r2SCAN gives the (11-20) facet of trigonal ZnHgSeTe [#156] (8.6 Å film) a surface energy of 0.20 J/m2. rev-vdW-DF2 gives C [R-3m] a lattice constant a of 2.466 Å, a lattice constant c of 20.36 Å, a density of 2.233 g/cm³, a mean distance to the nearest neighbour of 1.424 Å and a mean spacing of the layers of 3.392 Å. When C (phase not stated) is measured, the density is 3.52 g/cm³ (denser of two forms listed). PBE gives the (100) facet of tetragonal GaIn2P3 [#119] (6.1 Å film) an ionization energy of 5.08 eV. PBEsol gives cubic Ga3AlIr4 [#229] a calculated band gap of 0.00 eV. LDA gives the (110) surface of GeNiSi [F-43m] (9.8 Å film) (remark: doubtful: it includes the strain energy of another functional's geometry) a surface energy of 1.27 J/m2. HSE03 gives Mn replacing Zn (MnZn) in tetragonal Ga2ZnO4 [#141] (1 in 4) (remark: doubtful) a calculated widest gap near the Fermi level of 2.615 eV. PET-OMAD-S (machine-learned potential) gives a neutral Se vacancy (site 3 of 4) in NbSeTe [P3m1] (36-atom cell, from the pure elements) (remark: doubtful: it includes the strain energy of another functional's geometry) a formation energy of 3.11 eV. PBE predicts that the (001) surface of rock-salt TiN [Fm-3m] (8.4 Å film) has a density of states within about 0.2 eV of the Fermi level of 0.520 states/eV per atom.